Crystal, Symmetry, Theory, Result
cubic Cr2 In1 S4, "Fd-3m, No. 227", DFT (r2SCAN), permittivity at 633 nm (ε1) 6.7; permittivity at 633 nm (ε2) 2.4
tetragonal Bi1 La5 Te4, "I4/mmm, No. 139", r2SCAN+rVV10, volume 34.2 Å³ per atom